r2SCAN+rVV10 gives a surface Si atom (bonded to 3 Si, and to C of the adsorbate; 1.9 Å below the adsorbate-free surface's top heavy atom) beside reacted AlMe3 (split into C2H6AlCl (with Cl from the slab, with no bond to the surface) and CH3 (on Si)) on Si(100)-(2×1), with one Cl on each dimer atom (coverage 0.85 per nm²) (remark: other products may be lower) a shortest Si–Si bond length of 2.36 Å, a d_max(Si–Si) of 2.41 Å and a surface–adsorbate Si–C bond length of 1.88 Å. r2SCAN+rVV10 predicts that a surface Si atom (bonded to 2 Si and 3 Ti, and to C of the adsorbate; 0.1 Å above the adsorbate-free surface's top heavy atom) beside intact adsorbed CO on bare C54-phase TiSi₂(001) (adsorbed at an areal density of 0.64/nm²) (remark: the thin slab distorts; the surface is metastable, as it has a lower form) has a shortest Si–Si bond length of 2.58 Å, a d_max(Si–Si) of 2.59 Å, a shortest Si–Ti bond length of 2.64 Å, a maximum bond distance r_max(Si–Ti) of 2.82 Å and a surface–adsorbate Si–C bond length of 1.90 Å.